compound & space group & functional & result \\
\hline
Hf2As & Pnnm & r²SCAN & mean atomic volume 20 Å^3/atom \\
Ca2CoRhN2 & Pmmm & r²SCAN & elastic stiffness C44 40.9 GPa; elastic stiffness C55 42.1 GPa; elastic stiffness C66 34.2 GPa \\
V4CrGa4 & I4/mmm & r²SCAN & V 3d partial density of states at the Fermi level per eV per V atom 0.92; Cr 3d partial density of states at the Fermi level per eV per Cr atom 0.72; Ga 4s partial density of states at the Fermi level per eV per Ga atom 0.023; Ga 4p partial density of states at the Fermi level per eV per Ga atom 0.12 \\
NbV3Ru2 & Cmmm & r²SCAN & interband ε2 at 3 eV 29; interband ε2 at 5 eV 12 \\